DFT results

Sc2SnGe (P21/m); r2SCAN; imaginary dielectric function ε<sub>2</sub> (interband only) at 3 eV 15; imaginary dielectric function ε<sub>2</sub> (interband only) at 5 eV 11
Y8Pt3Se4S (R-3m); r2SCAN; imaginary dielectric function ε<sub>2</sub> (interband only) at 3 eV 5.0; imaginary dielectric function ε<sub>2</sub> (interband only) at 5 eV 6.8
ordered Ba<sub>0.5</sub>Sr<sub>0.5</sub>Ag (Amm2, #38); r2SCAN; imaginary dielectric function ε<sub>2</sub> (interband only) at 0.5 eV 41; imaginary dielectric function ε<sub>2</sub> (interband only) at 0.75 eV 41; imaginary dielectric function ε<sub>2</sub> (interband only) at 1 eV 23; imaginary dielectric function ε<sub>2</sub> (interband only) at 1.25 eV 17; imaginary dielectric function ε<sub>2</sub> (interband only) at 1.5 eV 13; imaginary dielectric function ε<sub>2</sub> (interband only) at 2 eV 8.5
Zn<sub>4</sub>Au<sub>4</sub>Ca<sub>3</sub> (Immm, #71); r2SCAN; imaginary dielectric function ε<sub>2</sub> (interband only) at 3 eV 4.8; imaginary dielectric function ε<sub>2</sub> (interband only) at 5 eV 5.2
Pt<sub>5</sub>LaSi<sub>2</sub> (Immm, #71); r2SCAN; imaginary dielectric function ε<sub>2</sub> (interband only) at 3 eV 12; imaginary dielectric function ε<sub>2</sub> (interband only) at 5 eV 7.6
Bi<sub>3</sub>Sn<sub>2</sub>Au<sub>4</sub> (C2/m, #12); r²SCAN+rVV10; imaginary dielectric function ε<sub>2</sub> (interband only) at 0.5 eV 167; imaginary dielectric function ε<sub>2</sub> (interband only) at 0.75 eV 91; imaginary dielectric function ε<sub>2</sub> (interband only) at 1 eV 55; imaginary dielectric function ε<sub>2</sub> (interband only) at 1.25 eV 40; imaginary dielectric function ε<sub>2</sub> (interband only) at 1.5 eV 32; imaginary dielectric function ε<sub>2</sub> (interband only) at 2 eV 20
Bi<sub>4</sub>Ba<sub>2</sub>Sb (I4/mmm, #139); r²SCAN+rVV10; imaginary dielectric function ε<sub>2</sub> (interband only) at 3 eV 5.4; imaginary dielectric function ε<sub>2</sub> (interband only) at 5 eV 4.6
Rh<sub>2</sub>YB<sub>2</sub>C (I4/mmm, #139); r2SCAN; imaginary dielectric function ε<sub>2</sub> (interband only) at 3 eV 15; imaginary dielectric function ε<sub>2</sub> (interband only) at 5 eV 7.4
Pd<sub>5</sub>BaAs<sub>2</sub> (Immm, #71); r2SCAN; imaginary dielectric function ε<sub>2</sub> (interband only) at 0.5 eV 71; imaginary dielectric function ε<sub>2</sub> (interband only) at 0.75 eV 29; imaginary dielectric function ε<sub>2</sub> (interband only) at 1 eV 19; imaginary dielectric function ε<sub>2</sub> (interband only) at 1.25 eV 14; imaginary dielectric function ε<sub>2</sub> (interband only) at 1.5 eV 13; imaginary dielectric function ε<sub>2</sub> (interband only) at 2 eV 13
Zn<sub>2</sub>ZrLa (P4/mmm, #123); r2SCAN; imaginary dielectric function ε<sub>2</sub> (interband only) at 3 eV 11; imaginary dielectric function ε<sub>2</sub> (interband only) at 5 eV 5.6
Pd2As (Cmc21); r2SCAN; imaginary dielectric function ε<sub>2</sub> (interband only) at 0.5 eV 89; imaginary dielectric function ε<sub>2</sub> (interband only) at 0.75 eV 57; imaginary dielectric function ε<sub>2</sub> (interband only) at 1 eV 43; imaginary dielectric function ε<sub>2</sub> (interband only) at 1.25 eV 40; imaginary dielectric function ε<sub>2</sub> (interband only) at 1.5 eV 30; imaginary dielectric function ε<sub>2</sub> (interband only) at 2 eV 20
InZn<sub>2</sub> (Fd-3m, #227); r2SCAN; imaginary dielectric function ε<sub>2</sub> (interband only) at 0.5 eV 172; imaginary dielectric function ε<sub>2</sub> (interband only) at 0.75 eV 139; imaginary dielectric function ε<sub>2</sub> (interband only) at 1 eV 47; imaginary dielectric function ε<sub>2</sub> (interband only) at 1.25 eV 28; imaginary dielectric function ε<sub>2</sub> (interband only) at 1.5 eV 17; imaginary dielectric function ε<sub>2</sub> (interband only) at 2 eV 6.7
Zn<sub>4</sub>Y<sub>3</sub>Ge<sub>4</sub> (Immm, #71); r2SCAN; imaginary dielectric function ε<sub>2</sub> (interband only) at 0.5 eV 20; imaginary dielectric function ε<sub>2</sub> (interband only) at 0.75 eV 14; imaginary dielectric function ε<sub>2</sub> (interband only) at 1 eV 21; imaginary dielectric function ε<sub>2</sub> (interband only) at 1.25 eV 25; imaginary dielectric function ε<sub>2</sub> (interband only) at 1.5 eV 25; imaginary dielectric function ε<sub>2</sub> (interband only) at 2 eV 19
Pt<sub>2</sub>Ca<sub>3</sub>Ge<sub>3</sub> (Cmcm, #63); r2SCAN; imaginary dielectric function ε<sub>2</sub> (interband only) at 3 eV 12; imaginary dielectric function ε<sub>2</sub> (interband only) at 5 eV 6.5
Sc4Mg5Pd2 (P2/m); r2SCAN; imaginary dielectric function ε<sub>2</sub> (interband only) at 0.5 eV 109; imaginary dielectric function ε<sub>2</sub> (interband only) at 0.75 eV 59; imaginary dielectric function ε<sub>2</sub> (interband only) at 1 eV 35; imaginary dielectric function ε<sub>2</sub> (interband only) at 1.25 eV 22; imaginary dielectric function ε<sub>2</sub> (interband only) at 1.5 eV 16; imaginary dielectric function ε<sub>2</sub> (interband only) at 2 eV 12
Hf<sub>5</sub>Sc<sub>3</sub>P<sub>8</sub> (R-3m, #166); r2SCAN; imaginary dielectric function ε<sub>2</sub> (interband only) at 3 eV 10; imaginary dielectric function ε<sub>2</sub> (interband only) at 5 eV 9.9
Pd7AuSb2 (I4/mmm); r2SCAN; imaginary dielectric function ε<sub>2</sub> (interband only) at 0.5 eV 90; imaginary dielectric function ε<sub>2</sub> (interband only) at 0.75 eV 37; imaginary dielectric function ε<sub>2</sub> (interband only) at 1 eV 27; imaginary dielectric function ε<sub>2</sub> (interband only) at 1.25 eV 22; imaginary dielectric function ε<sub>2</sub> (interband only) at 1.5 eV 17; imaginary dielectric function ε<sub>2</sub> (interband only) at 2 eV 15
Mg2InAl (R-3m); r2SCAN; imaginary dielectric function ε<sub>2</sub> (interband only) at 0.5 eV 91; imaginary dielectric function ε<sub>2</sub> (interband only) at 0.75 eV 52; imaginary dielectric function ε<sub>2</sub> (interband only) at 1 eV 28; imaginary dielectric function ε<sub>2</sub> (interband only) at 1.25 eV 22; imaginary dielectric function ε<sub>2</sub> (interband only) at 1.5 eV 15; imaginary dielectric function ε<sub>2</sub> (interband only) at 2 eV 32
ordered IrGe<sub>0.5</sub>Si<sub>0.5</sub> (Pmn2<sub>1</sub>, #31); r2SCAN; imaginary dielectric function ε<sub>2</sub> (interband only) at 0.5 eV 17; imaginary dielectric function ε<sub>2</sub> (interband only) at 0.75 eV 11; imaginary dielectric function ε<sub>2</sub> (interband only) at 1 eV 9.8; imaginary dielectric function ε<sub>2</sub> (interband only) at 1.25 eV 8.8; imaginary dielectric function ε<sub>2</sub> (interband only) at 1.5 eV 9.2; imaginary dielectric function ε<sub>2</sub> (interband only) at 2 eV 9.2
NbTi<sub>3</sub>N (Pm-3m, #221); r2SCAN; imaginary dielectric function ε<sub>2</sub> (interband only) at 0.5 eV 23; imaginary dielectric function ε<sub>2</sub> (interband only) at 0.75 eV 43; imaginary dielectric function ε<sub>2</sub> (interband only) at 1 eV 41; imaginary dielectric function ε<sub>2</sub> (interband only) at 1.25 eV 48; imaginary dielectric function ε<sub>2</sub> (interband only) at 1.5 eV 30; imaginary dielectric function ε<sub>2</sub> (interband only) at 2 eV 22
PdNb<sub>6</sub>Ta<sub>5</sub> (Immm, #71); r2SCAN; imaginary dielectric function ε<sub>2</sub> (interband only) at 0.5 eV 108; imaginary dielectric function ε<sub>2</sub> (interband only) at 0.75 eV 72; imaginary dielectric function ε<sub>2</sub> (interband only) at 1 eV 53; imaginary dielectric function ε<sub>2</sub> (interband only) at 1.25 eV 39; imaginary dielectric function ε<sub>2</sub> (interband only) at 1.5 eV 29; imaginary dielectric function ε<sub>2</sub> (interband only) at 2 eV 23
AlIr<sub>3</sub>Hf<sub>2</sub> (P6<sub>3</sub>/mmc, #194); r2SCAN; imaginary dielectric function ε<sub>2</sub> (interband only) at 3 eV 17; imaginary dielectric function ε<sub>2</sub> (interband only) at 5 eV 9.0
Ni<sub>6</sub>TiGe (P4/mmm, #123); r2SCAN; imaginary dielectric function ε<sub>2</sub> (interband only) at 0.5 eV 35; imaginary dielectric function ε<sub>2</sub> (interband only) at 0.75 eV 42; imaginary dielectric function ε<sub>2</sub> (interband only) at 1 eV 47; imaginary dielectric function ε<sub>2</sub> (interband only) at 1.25 eV 55; imaginary dielectric function ε<sub>2</sub> (interband only) at 1.5 eV 66; imaginary dielectric function ε<sub>2</sub> (interband only) at 2 eV 35
AlZn<sub>4</sub>Sr<sub>5</sub> (P4/mmm, #123); r2SCAN; imaginary dielectric function ε<sub>2</sub> (interband only) at 0.5 eV 63; imaginary dielectric function ε<sub>2</sub> (interband only) at 0.75 eV 41; imaginary dielectric function ε<sub>2</sub> (interband only) at 1 eV 18; imaginary dielectric function ε<sub>2</sub> (interband only) at 1.25 eV 11; imaginary dielectric function ε<sub>2</sub> (interband only) at 1.5 eV 11; imaginary dielectric function ε<sub>2</sub> (interband only) at 2 eV 13